Computed values

r2SCAN meta-GGA gives FeCoNi4 in Pmm2 a mean density of states in a window of roughly ±0.4 eV centred on E_F of 0.816 states/eV per atom, a spin polarisation in the vicinity of the Fermi level of -66.43 % and a maximum site-projected spin moment of 3.023 μB.